hexagonal CrRh2(0001) surface (space group P63/mmc, No. 194), 6.4-Å-thick slab by r²SCAN => surface energy 1.5 J/m²
orthorhombic MoPt2Ge3(010) surface (space group Pmc21, No. 26), 9.3-Å-thick slab by r²SCAN => surface energy 2.1 J/m²
rhombohedral Pt4Ag(10-11) surface (space group R-3m, No. 166), 7.2-Å-thick slab by r2SCAN+D3(BJ)-ATM (remark: doubtful: it includes the strain energy of another functional's geometry) => surface energy 2.1 J/m²
hexagonal HfIrGe(11-20) surface (space group P63mc, No. 186), 10.6-Å-thick slab by r²SCAN (remark: doubtful: the cells may differ in a second way, such as a distortion that only some of them made, so their differences needn't come from the stated change) => surface energy 1.5 J/m²
rhombohedral Hf2Ti2C3N(11-20) surface (space group R-3m, No. 166), 7.9-Å-thick slab by MACE-MPA-0 (machine-learned potential) => surface energy 2.9 J/m²
tetragonal MgGa2Al2(100) surface (space group I4/mmm, No. 139), 6.2-Å-thick slab by r²SCAN => surface energy 0.9 J/m²
BeZnGe2As4 (space group I-42m), (100) surface, 13.8 Å film by HSE (remark: doubtful: it includes the strain energy of another functional's geometry) => surface energy 1.0 J/m²
cubic Sn(110) surface (space group Pa-3, No. 205), 8.5-Å-thick slab by GGA-PBEsol (remark: doubtful: the cells may differ in a second way, such as a distortion that only some of them made, so their differences needn't come from the stated change) => surface energy 0.4 J/m² [measured: Sn (I41/amd): mean surface energy 0.685 J/m² (at the melting point)]
hexagonal Y4InSnC2(11-20) surface (space group P-6m2, No. 187), 5.4-Å-thick slab by PET-OMAD-S (machine-learned potential) => surface energy 1.2 J/m²
tetragonal AgCuZn2(100) surface (space group I-4m2, No. 119), 3.7-Å-thick slab by DFT-LDA (remark: doubtful: it includes the strain energy of another functional's geometry) => surface energy 1.4 J/m²
D019 Fe3Ge(10-10) surface (space group P63/mmc, No. 194), 4.4-Å-thick slab by MACE-MPA-0 (machine-learned potential) => surface energy 1.4 J/m²
monoclinic Ru2Si(100) surface (space group C2/m, No. 12), 19.4-Å-thick slab by GGA-PBEsol => surface energy 3.0 J/m²